First-principles data

Task: estimate the r2SCAN meta-GGA result for the nickel palladium telluride NiPd2Te2 in #72.
Answer: phonon free energy F_ph(50 K) 22 meV per atom, phonon free energy F_ph(100 K) 16 meV per atom, phonon free energy F_ph(200 K) -10 meV per atom, phonon free energy F_ph(298 K) -47 meV per atom, phonon free energy F_ph(600 K) -206 meV per atom and phonon free energy F_ph(1000 K) -475 meV per atom

Q: What does r2SCAN meta-GGA give for the scandium tantalum oxide ScTaO4 in #30 (remark: signs depend on the cell's orientation)?
A: The 33 component of the linear electro-optic tensor r is 6.40 pm/V, the 42 component of the linear electro-optic tensor r is 4.74 pm/V, the 23 component of the linear electro-optic tensor r is 4.12 pm/V, the 13 component of the linear electro-optic tensor r is 2.28 pm/V and the 51 component of the linear electro-optic tensor r is 2.09 pm/V.